Relaxed structures from a DFT study of Cu on Zn's site at the S core of the 30° Shockley partial in ZnS (F-43m)

They can include metastable forms and reference structures, such as a clean host or a free molecule. Learned potentials proposed many of the starting structures, and made any amorphous part.

The defect in the dipole's cell (CuS288Zn287, charge +1), relaxed in r2SCAN:
576
Lattice="20.4859 -18.6917 0.9476 19.2474 18.6917 -1.1336 0 0 15.2456" pbc="T T T"
Zn 12.665 9.672 -0.473
Zn 25.895 9.756 -0.528
S 12.693 12.035 -0.464
S 25.891 12.071 -0.485
S 21.549 5.834 -0.366
Zn 17.078 6.558 -0.371
Zn 23.726 6.635 -0.426
S 17.091 8.905 -0.403
S 23.709 8.956 -0.444
Zn 19.287 9.697 -0.397
S 19.31 12.036 -0.378
Zn 14.91 12.792 -0.394
Zn 21.508 12.836 -0.406
Zn 21.61 3.508 -0.281
S 21.549 15.169 -0.341
Zn 17.18 15.932 -0.307
S 24.025 -0.401 -0.077
Zn 19.646 0.392 -0.089
Zn 26.154 0.441 -0.107
Zn 13.167 0.414 0.028
S 22.01 -3.501 0.092
Zn 17.598 -2.736 0.102
Zn 24.203 -2.739 0.112
S 15.432 -3.554 0.183
S 28.752 -3.442 0.218
Zn 15.468 -5.871 0.26
Zn 28.74 -5.831 0.303
S 13.288 -6.69 0.377
Zn 11.043 -2.89 0.521
Zn 30.993 -2.781 0.538
Zn 8.846 -5.87 0.554
S 8.832 -3.55 0.642
S 35.445 -3.549 0.624
Zn 4.5 -2.711 0.739
S 37.779 -0.416 0.749
S 4.585 -0.377 0.846
S 31.183 -0.401 0.808
Zn 35.61 0.379 0.799
Zn 2.413 0.414 0.904
Zn 8.862 0.428 0.864
S 35.747 2.709 0.982
S 9.278 2.706 1.145
Zn 4.819 3.529 1.068
Zn 31.469 3.597 1.113
S 31.446 5.893 1.184
Zn 7.115 6.608 1.216
S 10.975 -0.576 1.263
Zn 29.256 0.625 1.316
S 29.254 2.871 1.347
Zn 11.57 3.372 1.395
S 11.547 5.743 1.394
Zn 27.016 6.683 1.355
S 13.769 8.89 1.444
S 27.007 8.988 1.368
Zn 24.795 12.851 1.43
S 18.232 5.817 1.543
S 24.849 5.858 1.478
Zn 13.754 6.529 1.474
Zn 20.421 6.603 1.536
S 20.406 8.934 1.508
Zn 15.974 9.669 1.497
Zn 22.597 9.728 1.468
S 16.004 12.019 1.513
S 22.602 12.056 1.494
Zn 18.211 12.807 1.53
S 16.12 2.694 1.595
S 22.735 2.719 1.634
Zn 18.303 3.487 1.626
Zn 24.884 3.543 1.555
S 18.259 15.149 1.595
Zn 20.466 15.957 1.573
S 20.746 -0.4 1.84
S 27.324 -0.383 1.829
Zn 16.421 0.389 1.827
Zn 22.907 0.398 1.817
S 14.286 -0.469 1.888
S 23.078 -15.946 2.018
S 18.705 -3.514 2.02
S 25.358 -3.485 2.038
Zn 20.888 -2.73 1.991
Zn 18.708 -15.177 2.054
S 18.763 -12.846 2.128
S 25.37 -12.824 2.102
Zn 20.971 -12.054 2.093
S 20.987 -9.718 2.12
Zn 23.194 -8.943 2.118
S 23.186 -6.599 2.09
Zn 18.76 -5.843 2.1
Zn 25.392 -5.841 2.123
Zn 14.359 -2.792 2.096
Zn 27.567 -2.753 2.086
Zn 14.414 -12.055 2.217
S 27.618 -9.726 2.181
Zn 16.593 -8.955 2.176
S 16.57 -6.633 2.169
S 29.849 -6.608 2.228
S 14.396 -9.746 2.264
Zn 29.838 -8.982 2.271
Zn 12.187 -5.999 2.304
S 12.225 -3.702 2.311
Zn 9.965 -8.956 2.396
S 9.955 -6.645 2.445
Zn 32.076 -5.889 2.383
S 32.114 -3.523 2.446
Zn 34.355 -2.777 2.532
S 5.559 -3.517 2.636
Zn 7.749 -2.737 2.558
S 7.745 -0.404 2.717
S 34.489 -0.427 2.696
Zn 32.358 0.424 2.736
Zn 38.875 0.39 2.667
S 1.317 -0.395 2.804
Zn 5.607 0.441 2.784
Zn 34.699 3.519 2.9
S 32.483 2.735 3.003
S 5.912 2.755 2.985
Zn 8.174 3.482 3.045
S 8.21 5.824 3.138
Zn 30.347 6.671 3.106
S 28.14 5.925 3.25
S 10.452 8.911 3.244
Zn 28.117 3.638 3.265
Zn 10.448 6.541 3.279
Zn 12.666 9.668 3.342
Zn 25.899 9.761 3.285
S 12.691 12.029 3.346
S 25.9 12.078 3.322
S 11.05 -0.591 3.398
S 12.77 2.649 3.385
S 14.901 5.795 3.402
S 21.55 5.834 3.445
Zn 17.102 6.574 3.443
Zn 23.728 6.637 3.386
S 17.093 8.915 3.409
S 23.712 8.958 3.368
Zn 19.292 9.701 3.415
S 19.309 12.038 3.433
Zn 14.908 12.79 3.419
Zn 21.507 12.835 3.407
S 19.441 2.714 3.55
S 26.006 2.747 3.467
Zn 14.971 3.458 3.477
Zn 21.613 3.509 3.531
S 21.542 15.168 3.471
Zn 17.179 15.931 3.509
S 24.027 -0.399 3.742
Zn 13.188 0.381 3.739
Zn 19.635 0.392 3.735
Zn 26.155 0.442 3.708
S 17.471 -0.407 3.768
Zn 21.989 -15.164 3.926
S 22.011 -3.5 3.912
Zn 17.602 -2.732 3.924
Zn 24.204 -2.738 3.928
S 19.777 -15.967 3.955
S 22.059 -12.829 3.997
Zn 17.684 -12.058 4.044
Zn 24.274 -12.05 4.006
S 24.301 -9.706 4.028
Zn 19.886 -8.946 4.03
S 19.867 -6.612 4.011
S 26.524 -6.587 4.041
Zn 22.064 -5.839 3.992
S 15.431 -3.539 4.022
S 28.752 -3.442 4.03
S 15.479 -12.852 4.117
S 17.685 -9.731 4.081
Zn 26.517 -8.948 4.076
Zn 15.466 -5.861 4.082
Zn 28.739 -5.83 4.116
Zn 11.073 -2.897 4.148
Zn 13.298 -8.99 4.188
S 13.288 -6.684 4.218
S 11.08 -9.716 4.289
Zn 30.993 -2.781 4.349
Zn 8.854 -5.852 4.364
S 35.443 -3.551 4.436
S 8.857 -3.527 4.427
Zn 4.491 -2.714 4.558
S 31.183 -0.401 4.62
S 37.778 -0.418 4.57
Zn 8.907 0.401 4.572
Zn 35.609 0.378 4.615
S 4.551 -0.381 4.677
Zn 2.389 0.416 4.728
S 35.746 2.708 4.797
S 9.333 2.661 4.946
Zn 4.816 3.532 4.893
Zn 31.47 3.602 4.926
S 31.446 5.898 4.998
Zn 7.112 6.608 5.039
Zn 29.258 0.629 5.129
S 29.255 2.874 5.159
S 11.555 5.747 5.208
Zn 27.018 6.689 5.166
S 27.012 8.996 5.179
Zn 24.804 12.861 5.24
Zn 11.605 3.376 5.26
S 24.851 5.86 5.289
Zn 13.764 6.539 5.3
Zn 20.426 6.605 5.349
S 13.772 8.896 5.258
S 20.41 8.936 5.319
Zn 15.979 9.674 5.313
Zn 22.601 9.733 5.279
S 16.006 12.023 5.326
S 22.61 12.06 5.303
Zn 18.213 12.81 5.344
S 16.116 2.703 5.413
S 22.734 2.72 5.448
Zn 18.304 3.486 5.443
Zn 24.883 3.545 5.367
S 18.236 5.819 5.357
S 18.263 15.15 5.408
Zn 20.471 15.957 5.391
S 27.327 -0.382 5.642
Zn 16.322 0.382 5.64
Zn 22.897 0.397 5.632
S 14.15 -0.414 5.694
S 20.733 -0.399 5.66
S 23.075 -15.944 5.828
S 18.696 -3.508 5.845
Zn 20.881 -2.73 5.809
Zn 18.706 -15.177 5.87
S 18.763 -12.846 5.943
S 25.368 -12.822 5.913
Zn 20.971 -12.054 5.909
S 20.988 -9.718 5.934
Zn 23.194 -8.942 5.932
S 23.188 -6.599 5.904
Zn 18.755 -5.837 5.918
Zn 25.393 -5.84 5.936
S 25.36 -3.484 5.852
Zn 27.569 -2.751 5.899
Zn 14.289 -2.738 5.899
Zn 14.413 -12.043 6.036
S 27.619 -9.728 5.989
Zn 16.591 -8.944 5.994
S 16.563 -6.62 5.993
S 29.85 -6.612 6.037
S 14.394 -9.732 6.094
Zn 29.84 -8.986 6.084
Zn 12.164 -5.874 6.106
S 12.132 -3.566 6.079
Zn 9.969 -8.935 6.205
Zn 32.076 -5.891 6.195
S 9.957 -6.624 6.253
S 32.114 -3.525 6.257
Zn 34.355 -2.778 6.345
S 5.585 -3.508 6.437
Zn 7.784 -2.701 6.367
S 7.83 -0.383 6.469
S 34.488 -0.428 6.51
Zn 32.359 0.426 6.549
Zn 38.881 0.388 6.488
S 1.323 -0.396 6.635
Zn 5.683 0.423 6.567
Zn 34.699 3.522 6.714
S 5.932 2.749 6.783
S 32.484 2.737 6.815
Zn 8.2 3.454 6.865
S 8.22 5.812 6.937
Zn 30.348 6.686 6.917
Zn 28.117 3.644 7.077
S 28.142 5.932 7.061
Zn 10.452 6.543 7.108
S 10.454 8.914 7.054
Zn 25.897 9.762 7.096
S 25.896 12.076 7.133
S 12.765 2.678 7.209
S 14.906 5.804 7.218
Zn 23.727 6.636 7.199
S 17.099 8.92 7.221
S 23.712 8.957 7.179
Zn 12.668 9.671 7.16
Zn 19.297 9.706 7.227
S 12.692 12.032 7.158
S 19.318 12.043 7.245
Zn 14.91 12.792 7.233
Zn 21.517 12.841 7.218
S 26.007 2.75 7.278
Zn 14.959 3.462 7.303
Zn 21.607 3.505 7.345
S 21.549 5.832 7.258
Zn 17.105 6.578 7.258
S 21.565 15.174 7.281
Zn 17.182 15.931 7.322
S 10.94 -0.529 7.434
S 19.434 2.712 7.364
Zn 19.587 0.387 7.542
Zn 26.154 0.444 7.519
S 17.411 -0.398 7.575
S 24.026 -0.4 7.552
Zn 12.996 0.369 7.615
Zn 21.992 -15.166 7.741
S 22.011 -3.502 7.724
Zn 17.557 -2.722 7.735
Zn 24.204 -2.738 7.74
S 19.78 -15.969 7.767
S 22.062 -12.83 7.809
Zn 24.277 -12.051 7.823
S 24.304 -9.706 7.839
Zn 19.888 -8.945 7.843
S 19.868 -6.612 7.823
Zn 22.065 -5.84 7.805
S 15.373 -3.503 7.828
S 28.753 -3.443 7.84
S 15.48 -12.848 7.93
Zn 17.685 -12.056 7.857
S 17.687 -9.729 7.892
Zn 26.519 -8.947 7.888
S 26.527 -6.587 7.85
Zn 15.441 -5.825 7.893
Zn 28.741 -5.831 7.926
Zn 13.282 -8.928 7.998
S 13.25 -6.612 8.026
Zn 11.02 -2.71 8.012
S 11.079 -9.699 8.099
Zn 8.849 -5.844 8.174
S 8.841 -3.537 8.24
S 35.446 -3.55 8.248
Zn 30.994 -2.78 8.16
Zn 4.522 -2.709 8.364
S 31.182 -0.4 8.43
S 37.78 -0.418 8.386
Zn 9.104 0.391 8.41
Zn 35.611 0.377 8.427
S 4.623 -0.377 8.484
Zn 2.446 0.41 8.54
S 35.75 2.707 8.607
Zn 4.832 3.524 8.694
Zn 31.47 3.608 8.736
S 9.321 2.705 8.779
S 31.446 5.904 8.807
Zn 7.125 6.605 8.844
Zn 29.257 0.631 8.938
S 29.255 2.877 8.969
S 11.556 5.766 9.027
Zn 27.017 6.692 8.978
S 27.012 8.998 8.991
Zn 11.595 3.385 9.107
S 24.85 5.86 9.101
Zn 13.761 6.541 9.121
S 13.776 8.902 9.072
S 20.412 8.938 9.131
Zn 15.981 9.677 9.126
Zn 22.602 9.736 9.091
S 16.012 12.026 9.137
S 22.616 12.065 9.116
Zn 24.811 12.869 9.052
S 16.11 2.707 9.228
Zn 24.881 3.545 9.179
S 18.236 5.819 9.17
Zn 20.423 6.605 9.162
Zn 18.219 12.812 9.155
S 18.274 15.153 9.219
Zn 20.485 15.958 9.198
S 22.731 2.719 9.259
Zn 18.292 3.484 9.257
Zn 22.888 0.396 9.436
S 20.723 -0.401 9.454
S 27.328 -0.382 9.451
Zn 16.265 0.387 9.469
S 23.089 -15.947 9.634
S 18.681 -3.507 9.642
Zn 20.868 -2.73 9.614
S 14.093 -0.396 9.555
Zn 18.711 -15.179 9.682
S 25.378 -12.826 9.721
Zn 20.975 -12.057 9.721
S 20.992 -9.721 9.744
Zn 23.198 -8.945 9.745
S 23.191 -6.601 9.714
Zn 18.747 -5.835 9.723
Zn 25.396 -5.841 9.747
S 25.362 -3.486 9.661
Zn 27.57 -2.752 9.709
Zn 14.246 -2.706 9.732
S 18.767 -12.849 9.752
Zn 14.409 -12.027 9.841
S 27.623 -9.727 9.795
Zn 16.587 -8.936 9.799
S 16.553 -6.613 9.79
S 29.852 -6.609 9.847
S 14.386 -9.713 9.889
Zn 29.843 -8.984 9.899
Zn 12.134 -5.808 9.937
S 12.071 -3.493 9.943
Zn 9.968 -8.926 10.018
Zn 32.077 -5.889 10.008
S 9.948 -6.617 10.068
S 32.115 -3.522 10.068
Zn 34.355 -2.777 10.156
Zn 7.809 -2.701 10.175
S 5.6 -3.499 10.255
S 7.948 -0.38 10.293
S 34.486 -0.427 10.32
Zn 38.899 0.387 10.295
S 1.346 -0.395 10.437
Zn 5.776 0.42 10.378
Zn 32.357 0.426 10.358
Zn 34.699 3.521 10.52
S 5.932 2.749 10.59
S 32.484 2.737 10.623
Zn 8.195 3.483 10.694
S 8.222 5.842 10.749
Zn 30.348 6.685 10.727
Zn 28.117 3.643 10.887
S 28.142 5.931 10.872
S 10.456 8.925 10.866
Zn 25.896 9.762 10.908
S 25.895 12.076 10.949
S 12.717 2.682 11.039
S 14.898 5.793 11.032
Zn 10.471 6.541 10.951
Zn 23.725 6.636 11.01
S 17.099 8.916 11.032
S 23.711 8.958 10.991
Zn 12.667 9.674 10.973
Zn 19.295 9.704 11.037
S 12.695 12.037 10.97
Zn 14.912 12.794 11.043
Zn 21.519 12.842 11.028
S 26.007 2.749 11.088
Zn 14.891 3.436 11.102
S 21.548 5.832 11.07
Zn 17.089 6.57 11.069
S 19.319 12.043 11.056
S 21.57 15.176 11.094
Zn 17.184 15.932 11.129
S 19.431 2.712 11.177
Zn 21.603 3.505 11.157
Zn 19.597 0.387 11.344
Zn 26.153 0.443 11.326
S 17.429 -0.403 11.368
S 24.025 -0.401 11.355
Zn 12.91 0.409 11.444
Zn 22.004 -15.171 11.548
S 22.01 -3.503 11.525
Zn 17.551 -2.726 11.539
Zn 24.203 -2.739 11.547
S 19.789 -15.969 11.577
S 22.068 -12.834 11.62
Zn 24.285 -12.057 11.63
Zn 19.888 -8.947 11.649
S 19.868 -6.614 11.624
Zn 22.065 -5.841 11.612
S 15.371 -3.513 11.63
S 15.48 -12.849 11.729
Zn 17.686 -12.058 11.663
S 17.687 -9.731 11.692
S 24.307 -9.711 11.651
Zn 26.524 -8.951 11.697
S 26.528 -6.589 11.662
Zn 15.439 -5.832 11.697
Zn 28.742 -5.832 11.737
S 28.753 -3.443 11.651
Zn 13.28 -8.927 11.801
S 13.245 -6.61 11.826
S 11.078 -9.7 11.909
Zn 11.018 -2.706 11.908
Zn 8.848 -5.845 11.991
Zn 30.993 -2.78 11.972
S 8.842 -3.539 12.069
S 35.448 -3.548 12.058
Zn 4.527 -2.705 12.175
S 31.181 -0.4 12.241
S 37.781 -0.417 12.187
Zn 35.612 0.379 12.234
Zn 9.037 0.461 12.236
S 4.653 -0.373 12.284
Zn 2.468 0.407 12.342
S 11.064 -0.509 12.381
S 35.75 2.709 12.415
Zn 4.838 3.516 12.503
Zn 31.469 3.601 12.546
S 9.307 2.736 12.57
S 31.445 5.897 12.616
Zn 29.255 0.628 12.748
Zn 7.125 6.609 12.65
S 29.254 2.874 12.779
S 11.552 5.731 12.838
Zn 27.017 6.688 12.789
S 27.011 8.994 12.803
Cu 11.537 3.406 12.866
S 24.85 5.859 12.912
Zn 13.715 6.527 12.915
S 13.777 8.9 12.881
S 20.408 8.936 12.943
Zn 15.977 9.674 12.934
Zn 22.599 9.734 12.902
S 16.011 12.025 12.948
S 22.611 12.063 12.929
Zn 24.805 12.866 12.864
S 16.098 2.697 13.036
Zn 24.883 3.544 12.988
S 18.231 5.816 12.98
Zn 20.418 6.603 12.972
Zn 18.216 12.811 12.964
S 18.268 15.152 13.028
Zn 20.477 15.958 13.004
S 22.734 2.719 13.068
Zn 18.278 3.483 13.066
Zn 22.9 0.396 13.243
S 20.738 -0.401 13.256
S 27.325 -0.383 13.26
Zn 16.341 0.38 13.279
S 23.093 -15.95 13.449
S 18.694 -3.513 13.438
Zn 20.877 -2.731 13.418
S 14.201 -0.428 13.371
Zn 18.712 -15.179 13.488
S 25.379 -12.831 13.534
Zn 20.975 -12.057 13.528
S 23.189 -6.601 13.523
Zn 18.754 -5.841 13.527
S 25.359 -3.487 13.471
Zn 27.568 -2.753 13.519
S 18.766 -12.848 13.561
Zn 14.411 -12.046 13.643
S 20.99 -9.72 13.553
S 27.622 -9.722 13.612
Zn 16.592 -8.95 13.603
Zn 23.198 -8.945 13.552
S 16.563 -6.629 13.586
Zn 25.394 -5.843 13.557
Zn 14.284 -2.729 13.557
S 14.393 -9.735 13.68
Zn 29.845 -8.982 13.707
S 29.851 -6.606 13.661
Zn 9.968 -8.938 13.83
Zn 12.158 -5.864 13.768
Zn 32.078 -5.888 13.818
S 12.12 -3.559 13.818
S 9.954 -6.628 13.883
S 32.115 -3.521 13.88
Zn 34.356 -2.776 13.966
Zn 7.798 -2.704 13.987
S 5.593 -3.501 14.075
S 34.487 -0.426 14.128
Zn 38.891 0.389 14.098
S 1.336 -0.395 14.23
S 7.905 -0.38 14.158
Zn 5.733 0.422 14.217
Zn 32.357 0.424 14.169
Zn 34.699 3.519 14.33
S 5.922 2.749 14.419
S 32.483 2.735 14.434
Zn 8.19 3.488 14.427
Zn 30.346 6.67 14.538
S 8.213 5.838 14.569
Zn 28.117 3.637 14.699
S 28.139 5.925 14.683
Zn 10.461 6.544 14.682
S 10.452 8.925 14.682
S 12.702 2.606 14.802
S 14.885 5.77 14.833
S 26.006 2.747 14.899
Zn 14.886 3.417 14.908
S 19.44 2.713 14.981
S 17.492 -0.413 15.18
S 19.785 -15.968 15.388
Zn 21.999 -15.169 15.356
S 22.064 -12.832 15.43
Zn 24.281 -12.055 15.436
S 19.866 -6.613 15.436
Zn 22.064 -5.84 15.422
S 15.479 -12.852 15.541
Zn 17.685 -12.06 15.474
S 17.685 -9.732 15.506
S 24.304 -9.709 15.462
Zn 19.886 -8.947 15.46
Zn 26.521 -8.949 15.509
S 26.525 -6.588 15.475
Zn 13.297 -8.995 15.604
S 11.079 -9.717 15.72
